Formula, Case, Theory, Remark, Result
rock-salt Zn₀.₆₇Mg₀.₃₃O with 4.17% Ti substitution and 4.17% compensating cation vacancies (both per cation site), "fully relaxed Zn₂₈Mg₁₆Ti₂O₄₈ supercell, one special quasi-random structure", HSE06 on r2SCAN+rVV10 geometries, this method missed its lab check, calculated band gap (counting any defect levels) 3.7 eV
polar orthorhombic (Pca21) ZrO2 with Ca on 6.25% of the cation sites and Ta on 12.5% of the cation sites, "stress-free, one quasi-random Zr26Ta4Ca2O64 cell, uniform polarization reversal through the tetragonal structure", HSE06 on r2SCAN+rVV10 geometries, -, calculated band gap (at the transition state) 5.4 eV
(111)-oriented CaTiO₃/CaZrO₃ perovskite superlattice, "2 cation layers alternating with 2, unstressed Pc phase", PBEsol, not checked against measurements, calculated band gap 2.9 eV
polar orthorhombic (Pca21) Hf0.5Zr0.5O2 with Sr on 3.12% of the cation sites and compensating vacancies on 1.56% of the O sites, "(001) film at +1% biaxial strain, one quasi-random Zr16Hf15SrO63 cell, lowest unconstrained path found for polarization reversal in 32 formula units", HSE06 on r2SCAN+rVV10 geometries, -, calculated band gap (at the transition state) 5.2 eV
anion-doped polar o-ZrO₂ with 3.12% of the anion sites occupied by N and 1.56% of the O sites vacant as charge compensation, "(111) film, biaxial strain of 0%, Zr₃₂O₆₁N₂ cell, uniform switching in which the structure passes through the tetragonal phase", HSE06 on r2SCAN+rVV10 geometries, -, calculated band gap (at the transition state) 4.7 eV
"zinc- and hafnium-codoped wurtzite Al₀.₇₅Sc₀.₂₅N, with 4.17% and 4.17% of cation sites occupied, respectively", "fully relaxed, one Al₃₂Sc₁₂Hf₂Zn₂N₄₈ SQS, uniform switching through the layered hexagonal (P6_3/mmc) structure", HSE06 on r2SCAN+rVV10 geometries, -, calculated band gap (at the transition state) 3.1 eV
van der Waals stack of two oppositely oriented MgCl₂ monolayers in the AbC AcB arrangement, "stacking sequence read from the bottom up, capital letters denote anions", rev-vdW-DF2 with spin-orbit coupling, not checked against measurements, calculated band gap 5.7 eV
rock-salt MgO with 2 Zr and 4 Li on Mg sites in a 16-formula-unit supercell, "lowest-energy configuration found, relaxed to zero stress, space group C2/m", DD-PBE0 on r2SCAN+rVV10 geometries, not checked against measurements, calculated band gap 7.3 eV
"ZrO₂, tetragonal, S.G. P42/nmc, cation sites 12.5% Sc and 6.25% Mo", "fully relaxed Zr₂₆Sc₄Mo₂O₆₄ supercell, one special quasi-random structure", HSE06, not checked against measurements, calculated band gap (counting any defect levels) 3.9 eV
"(La, Mo) co-doped monoclinic ZrO₂ (P21/c) with 12.5% La and 6.25% Mo on the cation sites", "fully relaxed Zr₂₆La₄Mo₂O₆₄ supercell, one special quasi-random structure", LDA, not checked against measurements; the monoclinic phase is strongly distorted, calculated band gap (counting any defect levels) 2.0 eV
"polar orthorhombic (Pca21) Hf0.5Zr0.5O2 with La on 6.25% of the cation sites, compensating vacancies on 1.56% of the O sites and uncompensated vacancies on 1.56% of the O sites", "stress-free, one quasi-random Hf15Zr15La2O62 cell, uniform polarization reversal through the tetragonal structure", HSE06 on r2SCAN+rVV10 geometries, an electronic state is unsure, calculated band gap (at the transition state) 1.2 eV
(001)-oriented SrZrO₃/BaZrO₃ perovskite superlattice, "P21/m symmetry, alternating blocks of 1 and 1 cation planes, mechanically free", LDA, not checked against measurements, calculated band gap 3.5 eV